According to DFT-r2SCAN, glaserite-type K3ScV2O8 has a mean electron mass of 1.60 m_e.

At the r²SCAN+rVV10 level, SrBiCuTe3 (P21/m) shows a mean electron mass of 0.29 m_e.

At the r²SCAN+U+rVV10 level, CsPbMn2Cl8 (P-3) shows a mean electron mass of 1.30 m_e.

At the r²SCAN+rVV10 level, C10H6Br2 (Pnma, no. 62) shows a mean electron mass of 2.90 m_e.

According to DFT-r2SCAN, thallium protactinium vanadium oxide (TlPaVO5) (C2/c, no. 15) has a mean electron mass of 12.00 m_e.

According to r²SCAN+U, MnHfO4 (P2/c) has a mean electron mass of 2.20 m_e.

According to r²SCAN+rVV10, Na2BaOTe (P4/mmm, no. 123) has a mean electron mass of 0.40 m_e.

At the DFT-r2SCAN level, barium strontium oxide (Ba2SrO3) (Fddd, no. 70) shows a mean electron mass of 0.53 m_e.

According to r²SCAN+rVV10, C12H19Cl2N3OPd (P-1) has a mean electron mass of 3.30 m_e.

At the r²SCAN+rVV10 level, C12H11BrN2O (P-1, no. 2) shows a mean electron mass of 2.40 m_e.

According to DFT-r2SCAN, lanthanum titanium oxide (La2Ti4O11) (C2/c, no. 15) has a mean electron mass of 8.70 m_e.

According to DFT-r2SCAN, sodium promethium chromium oxide (NaPmCr2O8) (I-4m2, no. 119) has a mean electron mass of 1.20 m_e.

According to r²SCAN+rVV10, potassium cadmium bromide (K2Cd3Br8) (C2/m, no. 12) has a mean electron mass of 0.39 m_e.

At the r²SCAN+rVV10 level, cesium strontium iodide (Cs2SrI4) (C2/m, no. 12) shows a mean electron mass of 0.59 m_e.

According to DFT-r2SCAN, K3Ir2H9 (P63/mmc) has a mean electron mass of 1.10 m_e.

At the r²SCAN+rVV10 level, C4H3N3 (Pc) shows a mean electron mass of 5.00 m_e.

According to r²SCAN+rVV10, Cs2Pb2TeS2 (C2/m, no. 12) has a mean electron mass of 0.51 m_e.

According to HSE06 + SOC, hexagonal-diamond germanium has a mean electron mass of 0.12 m_e. In the lab, Ge (Fd-3m) shows an electron mass of 0.082 m_e (light electrons (smaller of two masses)).

At the r²SCAN+U level, NiSbAsO6 (P-31c, no. 163) shows a mean electron mass of 0.32 m_e.

At the r²SCAN+rVV10 level, sodium thulium magnesium chloride (NaTmMgCl6) (P-31c, no. 163) shows a mean electron mass of 2.50 m_e.

According to DFT-r2SCAN, lithium ytterbium gold oxide (LiYb4AuO8) (Cmmm, no. 65) has a mean electron mass of 25.00 m_e.

At the r²SCAN+rVV10 level, Cs3Ge2Br3Cl4 (Imm2, no. 44) shows a mean electron mass of 0.19 m_e.

At the r²SCAN+rVV10 level, LiAuThTe3 (Cmcm) shows a mean electron mass of 0.89 m_e.

According to r²SCAN+rVV10, Ag2TeSe2S (Cc, no. 9) has a mean electron mass of 0.42 m_e.